{"formula": "GaB2Sb3", "sg": "P3m1", "xc": "PBEsol", "volume [Å³/atom]": 21.0}
{"formula": "Al3B2NP4", "sg": "R3m", "xc": "PET-MAD-S 1.6 (machine-learned potential)", "volume [Å³/atom]": 14.5}
{"formula": "Pd5InP", "sg": "P4/mmm", "xc": "PBEsol", "density of states within about 0.2 eV of the Fermi level [states/eV per atom]": 0.148}
{"formula": "CsRb2BiF6", "sg": "R3", "xc": "CAM-B3LYP", "calculated band gap [eV]": 9.19}
{"formula": "Zr3ScFe2Pd2", "sg": "I4mm", "xc": "r2SCAN", "volume [Å³/atom]": 17.4}
{"formula": "rocksalt HfN", "case": "shear strain of +5.4% between the [001] and [110] directions", "xc": "LDA", "remark": "without LO-TO splitting", "top optical phonon [cm-1]": 524}
{"formula": "Zr2VC3", "sg": "P4/mmm", "xc": "PET-OMat-S (machine-learned potential)", "energy of formation [eV/atom]": -0.62}
{"formula": "SrAg2In", "sg": "F-43m", "xc": "PBEsol", "lowest optical phonon at the zone centre (negative if imaginary) [cm⁻¹]": 63.75}